First-principles data

triclinic UVO3(AsO4)(SeO4) (P-1), (001) facet by r2SCAN+D4 -> ionization energy 8.91 eV